DFT results

Within optB88-vdW//rev-vdW-DF2, elementary dissociation Mo(N(CH₃)₂)2* → Mo(N(CH₃)₂)* + N(CH₃)₂* on Mo₅Si₃(110) terminated by Si (remark: this method puts whole depositions too far uphill) is found to have a reaction energy for separately adsorbed reactants and products of -0.49 eV.

the gas-phase abstraction reaction of Zn(C₂H₅)₂ with CH₃ to give Zn(C₂H₄)(C₂H₅) and CH₄ was studied in ωB97M-V//ωB97X-D3(BJ), where its Eckart κ(T) for the highest transition state at T = 100 °C equals 7.6, its Eckart κ(T) for the highest transition state at T = 200 °C equals 3.2, its Eckart κ(T) for the highest transition state at T = 300 °C equals 2.2 and its Eckart κ(T) for the highest transition state at T = 400 °C equals 1.8.